{"formula": "Lu₂SeS₂", "sg": "Immm", "xc": "r2SCAN+rVV10", "electron m* (∥ a) [m₀]": 0.20, "electron m* (∥ c) [m₀]": 0.53, "electron m* (∥ b) [m₀]": 1.2}